Calculated properties

* amorphous indium-gallium oxide (3:1 In:Ga), In atom (bonded to 6 O; 3.53 Å from the defect) at an O vacancy holding two H (charge 0; as two H on metals; the missing O was bonded to 2 In and 2 Ga; nearest metals Ga at 2.1 Å, In at 2.1 Å, Ga at 2.2 Å, In at 2.5 Å and Ga at 3.3 Å): LAK on r²SCAN geometries (remark: such values missed their lab check, which had only other elements; a learned potential made the glass) quadrupole coupling C_Q of ¹¹⁵In -109 MHz
* gaseous GaH2(NEtMe), name: (ethylmethylamido)dihydridogallium: ωB97X-D3(BJ) Hirshfeld charge on the Ga atom 0.41 e, Hirshfeld charge on each lone H on the central Ga -0.13 e, Hirshfeld charge on the ethylmethylamido ligand -0.15 e
* amorphous indium-gallium oxide (1:2 In:Ga), Ga atom (with a share of the trapped electrons; neighbours O at 1.87, 1.90 and 1.97 Å; nearest metal In at 2.75 Å; 1.62 Å from the defect) at an O vacancy (charge 0; the missing O was bonded to 2 In and 1 Ga; nearest metals Ga at 1.6 Å, In at 1.9 Å, In at 2.4 Å, Ga at 3.0 Å and Ga at 3.4 Å): LAK ΔSCF on r²SCAN geometries (remark: not checked against measurements; a learned potential made the glass) core-level Ga 2p binding-energy shift (relative to its element's mean in the defect-free film) -0.42 eV
* isolated neutral As–Au atom pair, lowest electronic state obtained, classical binary collision, repulsive part of the potential only, energy in the centre-of-mass frame: scalar-relativistic LDA (remark: not checked against measurements) momentum-transfer cross section (at 100 eV) 4.74 Å², momentum-transfer cross section (at 300 eV) 3.15 Å², momentum-transfer cross section (at 1000 eV) 1.79 Å², momentum-transfer cross section (at 3000 eV) 0.992 Å²
* Si0.5Ge0.5(100)-(2×1), with one H on each dimer atom, C atom (in C2H5O; bonded to 3 H and C) of reacted MeCHO (turned into C2H5O (with H from the slab, on Si)), coverage 0.82 per nm²: PBEsol ΔSCF on r²SCAN+rVV10 geometries (remark: one random arrangement of the alloy; other products may be lower) core-level C 1s binding energy (from the vacuum level of the adsorbate-free surface, calibrated to one measured line) 289.62 eV
* B2H6 adsorbed on hydroxylated α-Al2O3(0001), with 15.3 bridging OH per nm², coverage 0.73 per nm², intact: RPBE-D3//r²SCAN+rVV10 (remark: not checked against measurements) adsorption energy (negative if bound) -0.44 eV
* amorphous In-Zn oxide (In:Zn = 5:1), O atom (bonded to 2 In and 2 Zn; 3.21 Å from the defect) at interstitial H (charge -1; as a hydroxyl; nearest metals Zn at 2.5 Å, In at 2.6 Å, In at 2.8 Å, In at 2.9 Å and In at 2.9 Å): LAK on r²SCAN geometries (remark: such values missed their lab check; a learned potential made the glass; it may ionize in a larger cell; metals trap two of the electrons, and in HSE06 such forms are almost never as stable as charge +1; includes a lasting rearrangement of the glass) quadrupole coupling C_Q of ¹⁷O 2.01 MHz
* Cl at the Rh Σ3 (112)[1-10] symmetric tilt GB (fcc), substituted for Rh where the boundary is most open, one solute atom per 0.71 nm² of grain boundary: r2SCAN (remark: this method missed its lab check) segregation energy from a substitutional site in bulk Rh (negative if bound) -1.16 eV
* a-HfO2 slab with 6.7 surface OH per nm², reaction O-H* + Hf(NMe2)4 → O-Hf(NMe2)3* + HNMe2 (Hf(NMe2)4 = tetrakis(dimethylamido)hafnium), 1.19 nm² surface unit cell: r²SCAN+rVV10 (remark: this method missed its lab check on barriers; a lower path may exist; includes a rearrangement of the surface; one patch of a glass that a learned potential made) activation barrier (from the adsorbed state) 0.02 eV
* single interstitial Ca atom in a-InGaZnO4, Fermi level at the middle of the band gap: r2SCAN (remark: not checked against measurements; a learned potential made the glass) most stable charge state 2 e
* silicon carbide (SiC) (P6_3mc, #186), one Tl atom replacing Si at a (6,2) stacking fault (double Shockley type) on the (0001) plane, 4H, Zhdanov symbol read toward the Si-face, q = -1, referenced to its hexagonal site in bulk on the low-energy side of the polar stacking fault: HSE06 on r²SCAN geometries (VASP) (remark: not checked against measurements; uncertain by about 0.01 eV from the potential step across the fault) site energy (0.9 Å from the fault's middle towards the anion face, in cubic stacking) 0.208 eV, site energy (1.6 Å from the fault's middle towards the cation face, in cubic stacking) 0.139 eV, site energy (4.1 Å from the fault's middle towards the cation face, in cubic stacking) 0.069 eV
* native oxide of Co metal (wurtzite CoO(0001) model, 5.7 bridging OH groups per nm²), reaction C6H6N* + H* → aniline at a full inhibitor layer of aniline (bound by aniline + OH* → C6H6N* + H2O; 3.6 per nm²), 1.40 nm² surface unit cell: optB88-vdW//r²SCAN+rVV10 (remark: r2SCAN+rVV10 missed its lab check on layers' densities and losses; this method nearly closes the oxide's gap) reaction energy (to the adsorbed products) 0.37 eV
* clean Si(001)-2×1, strained by −1.5% in its plane, neutral Sn atom on Si's site, 2.29 nm² cell: RPBE//r²SCAN+rVV10 (remark: r2SCAN+rVV10 missed its lab check) segregation energy from the ninth atomic layer to the top atomic layer (negative if favourable) -1.19 eV, segregation energy from the ninth atomic layer to the second atomic layer (negative if favourable) -0.36 eV, segregation energy from the ninth atomic layer to the third atomic layer (between the dimer rows) (negative if favourable) -0.33 eV, segregation energy from the ninth atomic layer to the third atomic layer (under a dimer row) (negative if favourable) -0.19 eV, segregation energy from the ninth atomic layer to the fourth atomic layer (between the dimer rows) (negative if favourable) -0.25 eV, segregation energy from the ninth atomic layer to the fourth atomic layer (under a dimer row) (negative if favourable) 0.07 eV
* (101) surface of α-cristobalite SiO2 with 4.9 Q³ silanols/nm², band of the O-H stretch of hydrogen-bonded OH bonded to Hf and Si (one mode per cell) at the reacting site after the step O-H* + HfCl4 → O-HfCl3* + HCl, 1.6 nm² supercell: PBEsol (remark: not checked against measurements; the product may have lower forms; rough, from few k-points) infrared intensity (per cell, summed over both in-plane directions) 870 km/mol
* gas-phase reaction BMe2I → BMe2 + I: ωB97M(2)//PBE0-D3(BJ) (remark: not checked against measurements) bond dissociation enthalpy at 298 K 361.3 kJ/mol
* bare Ru(0001) slab, Ti atom (in Cl3Ti; bonded to 3 Cl, and to Ru of the surface) of the adsorbed product of the step TiCl4 → TiCl3* + Cl*, coverage 0.99 × 10¹⁴ cm⁻²: r²SCAN ΔSCF on r²SCAN+rVV10 geometries (remark: not checked against measurements; the product may have lower forms; less sure for a transition metal in a compound) core-level Ti 2p3/2 binding-energy shift (relative to Ti bonded to 4 Cl in gaseous TiCl4, after adding the adsorbate-free surface's work function) -5.30 eV, initial-state part of the Ti 2p3/2 shift (relative to Ti bonded to 4 Cl in gaseous TiCl4, after adding the adsorbate-free surface's work function) -1.78 eV, final-state (screening) part of the Ti 2p3/2 shift (relative to Ti bonded to 4 Cl in gaseous TiCl4, after adding the adsorbate-free surface's work function) -3.52 eV